Computed values

We ran HISS on Sr$_{2}$CaSnTe$_{2}$Se$_{2}$ (P2/m, #10) (remark: doubtful: it includes the strain energy of another functional's geometry) and found that its enthalpy of mixing ΔH$_{mix}$ from the P2/m end members Sr$_{2}$CaSnTe$_{4}$ and Sr$_{2}$CaSnSe$_{4}$ is 51.88 meV atom⁻¹.